r2SCAN's bands fitted to HSE06's (with spin-orbit coupling) run on CdCu₄O₈Zn (I4̄), temperature: 900, bands: hse06, carriers: electrons, doping: 19 finished: HSE06+SOC band gap of the bands used = 1.83 eV
r2SCAN's bands fitted to HSE06's (with spin-orbit coupling) run on SrPt4As6 (C2/c) finished: HSE06+SOC band gap of the bands used = 0.50 eV
r2SCAN's bands fitted to HSE06's (with spin-orbit coupling) run on Ga2Te5 (I4/m), temperature: 600, bands: hse06, carriers: holes, doping: 19 finished: HSE06+SOC band gap of the bands used = 1.44 eV
r2SCAN's bands fitted to HSE06's (with spin-orbit coupling) run on GaInTe₄Tl₂ (P4/nbm) finished: HSE06+SOC band gap of the bands used = 0.80 eV
r2SCAN's bands fitted to HSE06's (with spin-orbit coupling) run on Cu₂O₈Sr₅ (I4/mmm) finished: HSE06+SOC band gap of the bands used = 2.00 eV
r2SCAN's bands fitted to HSE06's (with spin-orbit coupling) run on marcasite-type RuSb2 (Pnnm) finished: HSE06+SOC band gap of the bands used = 0.51 eV
r2SCAN's bands fitted to HSE06's (with spin-orbit coupling) run on Cd₇HgTe₈ (F4̄3m) finished: HSE06+SOC band gap of the bands used = 1.00 eV
r2SCAN's bands fitted to HSE06's (with spin-orbit coupling) run on Ag₃AuCu₈O₆ (P1̄) finished: HSE06+SOC band gap of the bands used = 1.76 eV
r2SCAN's bands fitted to HSE06's (with spin-orbit coupling) run on Na2GaAlSn4 (P21), temperature: 900, bands: hse06, carriers: electrons, doping: 19 finished: HSE06+SOC band gap of the bands used = 0.50 eV
r2SCAN's bands fitted to HSE06's (with spin-orbit coupling) run on LiZr2Ir2CuSn2 (R3m), temperature: 600, bands: hse06, carriers: holes, doping: 19 finished: HSE06+SOC band gap of the bands used = 1.02 eV
r2SCAN's bands fitted to HSE06's (with spin-orbit coupling) run on MoSe₃TeW (Pmn2₁), temperature: 600, bands: hse06, carriers: electrons, doping: 19 finished: HSE06+SOC band gap of the bands used = 1.23 eV
r2SCAN's bands fitted to HSE06's (with spin-orbit coupling) run on CdSb₄Zn (P4₁), temperature: 600, bands: hse06, carriers: electrons, doping: 19 finished: HSE06+SOC band gap of the bands used = 1.10 eV
r2SCAN's bands fitted to HSE06's (with spin-orbit coupling) run on Re₂Te₄W (P1̄), temperature: 600, bands: hse06, carriers: electrons, doping: 19 finished: HSE06+SOC band gap of the bands used = 0.73 eV
r2SCAN's bands fitted to HSE06's (with spin-orbit coupling) run on Cs2NaNi3RhTe6 (R-3m), temperature: 300, bands: hse06, carriers: holes, doping: 19 finished: HSE06+SOC band gap of the bands used = 1.04 eV
r2SCAN's bands fitted to HSE06's (with spin-orbit coupling) run on Cd₂Hg₂Te₅Zn (I4̄m2) finished: HSE06+SOC band gap of the bands used = 0.60 eV
r2SCAN's bands fitted to HSE06's (with spin-orbit coupling) run on Ge₃Se₂Te (Pnma), temperature: 600, bands: hse06, carriers: electrons, doping: 19 finished: HSE06+SOC band gap of the bands used = 1.05 eV
r2SCAN's bands fitted to HSE06's (with spin-orbit coupling) run on InSe₂Y (R3̄m), temperature: 600, bands: hse06, carriers: holes, doping: 19 finished: HSE06+SOC band gap of the bands used = 1.15 eV
r2SCAN's bands fitted to HSE06's (with spin-orbit coupling) run on AsAuNa₂ (Cmcm), temperature: 600, bands: hse06, carriers: electrons, doping: 19 finished: HSE06+SOC band gap of the bands used = 0.59 eV
r2SCAN's bands fitted to HSE06's (with spin-orbit coupling) run on NbRbSe₃ (P2₁2₁2₁), temperature: 600, bands: hse06, carriers: electrons, doping: 19 finished: HSE06+SOC band gap of the bands used = 0.93 eV
r2SCAN's bands fitted to HSE06's (with spin-orbit coupling) run on AgAuSb₂Te₂ (Cc), temperature: 300, bands: hse06, carriers: holes, doping: 19 finished: HSE06+SOC band gap of the bands used = 0.58 eV
r2SCAN's bands fitted to HSE06's (with spin-orbit coupling) run on Ba₄P₂Pt (I4̄2d), temperature: 600, bands: hse06, carriers: electrons, doping: 19 finished: HSE06+SOC band gap of the bands used = 1.13 eV
r2SCAN's bands fitted to HSE06's (with spin-orbit coupling) run on MgSb2Te4 (R-3m), temperature: 600, bands: hse06, carriers: holes, doping: 19 finished: HSE06+SOC band gap of the bands used = 0.48 eV
r2SCAN's bands fitted to HSE06's (with spin-orbit coupling) run on 2H-BaNiO₃, temperature: 600, bands: hse06, carriers: electrons, doping: 19 finished: HSE06+SOC band gap of the bands used = 3.20 eV
r2SCAN's bands fitted to HSE06's (with spin-orbit coupling) run on AlCa₃Sb₃ (Pnma) finished: HSE06+SOC band gap of the bands used = 0.56 eV
r2SCAN's bands fitted to HSE06's (with spin-orbit coupling) run on AgSe (Pa3̄), temperature: 300, bands: hse06, carriers: holes, doping: 19 finished: HSE06+SOC band gap of the bands used = 1.86 eV
r2SCAN's bands fitted to HSE06's (with spin-orbit coupling) run on CsScSe₂ (R3̄m), temperature: 300, bands: hse06, carriers: electrons, doping: 19 finished: HSE06+SOC band gap of the bands used = 2.01 eV
r2SCAN's bands fitted to HSE06's (with spin-orbit coupling) run on orthorhombic perovskite BaHfS₃, temperature: 600, bands: hse06, carriers: electrons, doping: 19 finished: HSE06+SOC band gap of the bands used = 1.93 eV
r2SCAN's bands fitted to HSE06's (with spin-orbit coupling) run on BaLa₂S₅Zn (I4/mcm) finished: HSE06+SOC band gap of the bands used = 2.33 eV
r2SCAN's bands fitted to HSE06's (with spin-orbit coupling) run on AgScTe₂ (P6₃mc), temperature: 900, bands: hse06, carriers: electrons, doping: 19 finished: HSE06+SOC band gap of the bands used = 0.82 eV
r2SCAN's bands fitted to HSE06's (with spin-orbit coupling) run on emplectite (BiCuS₂), temperature: 600, bands: hse06, carriers: electrons, doping: 19 finished: HSE06+SOC band gap of the bands used = 1.08 eV
r2SCAN's bands fitted to HSE06's (with spin-orbit coupling) run on Br₂Zr (R3̄m), temperature: 600, bands: hse06, carriers: electrons, doping: 19 finished: HSE06+SOC band gap of the bands used = 1.07 eV
r2SCAN's bands fitted to HSE06's (with spin-orbit coupling) run on CuAu-ordered AsGa₂P (P4̄m2) finished: HSE06+SOC band gap of the bands used = 1.82 eV